{"compound": "5-layer stack of BN in Ab Bc Ab Ba Ab stacking", "system": "anion positions in capital letters, lowest atomic plane first", "method": "rev-vdW-DF2", "remark": "not checked against measurements; this method probably binds layers somewhat too strongly", "interlayer binding energy per unit area per interface [meV/Å^2]": 21.25}
{"compound": "otherwise clean InAs(110)", "system": "reaction Cl* + H* → HCl(g) (recombinative desorption) at two bonded surface atoms (In-Cl and As-H), 1.57 nm² cell", "method": "rev-vdW-DF2//r2SCAN+rVV10", "remark": "not checked against measurements", "ΔE_rxn (separated products) [eV]": 1.03, "energy of reaction to the adsorbed products (desorption not included) [eV]": 0.78, "desorption energy of the gas-phase product [eV]": 0.25}
{"compound": "bare anatase TiO2(101)", "system": "ordered monolayer of the carboxylic acid C12H22O2 (R-COOH → RCOO* + H*, R = undec-10-enyl, H* on a surface anion), 2.58 molecules per nm², 1 per cell", "method": "rev-vdW-DF2", "remark": "this kind of calculation missed its lab check; such tilts were far too large", "chain tilt θt away from the perpendicular to the surface [degrees]": 63}
{"compound": "(101) surface of α-cristobalite SiO2 with 4.9 Q³ silanols per nm²", "system": "reaction O-H* + Si(OEt)4 + H2O → O-Si(OEt)3* + EtOH + H2O (first ligand exchange), simulation cell of area 1.63 nm²", "method": "r2SCAN+rVV10", "remark": "this method missed its lab check on barriers; a higher saddle may lie on the way", "intrinsic activation energy (adsorbed state to transition state) [eV]": 1.30, "transition-state energy relative to the separated reactants [eV]": -0.85, "reverse barrier from the adsorbed products [eV]": 1.15}